Calculated properties

Task: estimate the revTPSS result for ordered Sn0.4Ge0.6Se0.4Te0.4S0.2 (#8) (remark: doubtful: it includes the strain energy of another functional's geometry).
Answer: energy of mixing from Sn2Ge3Se2Te3 and Sn2Ge3Se2S3 in the Cm structure 7.319 meV/atom